Computed values

Calculations on Ga on Sn's site in rutile SnO2 [P42/mnm] (charge +1, spin 1, about C2v symmetry, nucleus: Sn with 6 O at 2.06 to 2.07 Å, 4.68 Å from the atom with the most spin, mean of 2 alike) with PBEsol on HSE06 geometries (remark: not a gapped ground state in this method; the isotropic part lacks core polarization) yield an isotropic ¹¹⁹Sn hyperfine coupling a of 15.5 MHz and an axial ¹¹⁹Sn hyperfine coupling b (A∥ = a + 2b) of 0.20 MHz.